Q: What does PET-OMat-S (machine-learned potential) give for a neutral Al-on-Ga antisite defect in ordered Sc0.25Ga0.25Al0.5N (#65) (32-atom cell, from the pure elements)?
A: The defect formation energy is -2.61 eV.